formula, symmetry, case, functional, remark, result, experimental value
Ga1 Mg4 Sn3, No. 123, "neutral Snᵢ, pure-element reservoirs, 32-atom supercell", WC, doubtful: it includes the strain energy of another functional's geometry, formation enthalpy 0.88 eV, -
Al2 Pd5 Y1, No. 139, -, HSE06, -, DOS within ~0.2 eV of EF 0.216 states/eV per atom, -
As2 Cs1 O8 Ta1, No. 12, -, mTASK, -, calculated bandgap 4.64 eV, -
wurtzite MgS(11-20) slab, -, 6.0 Å thick layer, TASK, -, ionization potential (IP) 6.49 eV, -
BaScAuTe3, P21/m, -, r²SCAN+SOC, doubtful: the gap is so narrow that the bands may be inverted, effective mass of electrons 0.46 m₀, -
As2 Cu1 O2 Y2 Zn1, No. 115, "Al(Zn), 1/4 substitution", HSE06, -, substitutional energy -0.95 eV, -
B2 Ti2 W1(100) slab, No. 127, 12.0 Å thick layer, r2SCAN, -, vacuum work function 3.88 eV, -
Mn1 Ru4 V5(101) slab, No. 123, 11.5 Å thick layer, r2SCAN, -, surface energy per unit area 2.98 J/m2, -
LiAlH4, I41/a, "(001) surface, 7.8 Å film", HSEsol, -, electron affinity 1.95 eV, -
Cs2SiH2F4, C2/m, "(010) surface, 11.8 Å film", r2SCAN, -, vertical distance between the film's topmost and bottommost nuclei 10.97 Å; separation of the closest pair of atoms 1.518 Å, -
Au1 Mg1 Pd1 Y1, No. 216, -, HSE06, -, calculated bandgap 0.00 eV, -
Ga4P3As, P2221, "neutral P vacancy (site 1 of 3), 32-atom cell", r2SCAN, -, calculated largest gap near EF 0.269 eV; calculated gap between the highest occupied and lowest unoccupied levels 0.000 eV, "GaP0.75As0.25 (alloy, F-43m): band gap = 2.12 eV (300 K, indirect, single-crystal epitaxial film, optical measurement)"
YSc4AlN6, C2/m, "neutral Sc vacancy (site 2 of 2), 36-atom cell, from the pure elements", SevenNet-l3i5+D3(BJ) (machine-learned potential), -, formation enthalpy 8.24 eV, -
ScAu2AgGa2, P-3m1, -, LDA, -, DOS within ~0.2 eV of EF 0.488 states/eV per atom, -
Al(001) slab, No. 213, 10.4 Å thick layer, HSE06, -, DOS within ~0.2 eV of EF 0.360 states/eV per atom, -
ScZrSnC, P-6m2, "(11-20) surface, 8.3 Å film", r2SCAN, -, surface energy per unit area 1.86 J/m2, -